{"formula": "Na2YScO4 (sodium yttrium scandium oxide)", "sg": "P2/m, monoclinic", "xc": "DFT (r2SCAN)", "Eg (r2SCAN, no SOC) [eV]": 4.63}